Computed values

- C3H9ClGe (P21/m, #11), 4 GPa: HSE06+D3 calculated smallest direct gap 7.067 eV, hole mass (harmonic mean over directions) 1.359 m_e